| Compound | System | Theory | Remark | Mole fraction in the saturated vapor at a total pressure of 1 Torr |
|---|---|---|---|---|
| gaseous Al2(C5H10N)2(Me)4 in the saturated vapor over solid Al2(C5H10N)2(Me)4 (C5H10N has SMILES [NH-]C1CCCC1) | molecular crystal, space group P41212, 4 formula units per primitive cell | rev-vdW-DF2 | this method missed its lab check on differences between like compounds; melting and decomposition are ignored; this method overstates metal-organics' vapor pressures, on average over tenfold; this functional's sublimation energies depend on the pseudopotentials | 1 |
| gaseous Zn2(C9H18NO)2(Et)2 in the saturated vapor over solid Zn2(C9H18NO)2(Et)2 (C9H18NO has SMILES CC1(C)CCCC(C)(C)N1[O-]) | molecular crystal, space group P-1, 1 formula unit per primitive cell, an ordered model of a disordered crystal | r²SCAN+rVV10//rev-vdW-DF2 | the same calculation in rev-vdW-DF2 missed its lab check on differences between like compounds; melting and decomposition are ignored | 0.94 |